Computed values

Within r2SCAN meta-GGA, ScGa2B2N5 in R3m, rhombohedral (fixed Ga2AlB2N5 cell) is found to have a mean nearest-neighbour (NN) spacing of 1.688 Å and an average of the 4 shortest interatomic distances from the Sc site of 1.967 Å.